PBEsol on HSE06 geometries predicts that P on Si's site next to a vacancy of C in 4H-SiC (P63mc) (4H polytype, charge 0, spin 1/2, on the quasi-cubic site of C and the quasi-cubic site of Si, about Cs symmetry, nucleus: C with 4 Si at 1.88 to 1.91 Å, 4.76 Å from the atom with the most spin, mean of 2 alike) has an isotropic ¹³C hyperfine coupling a of 32.2 MHz, an axial ¹³C hyperfine coupling b (A∥ = a + 2b) of 4.08 MHz and a net spin on the atom (in its Voronoi cell) of 0.045 electrons.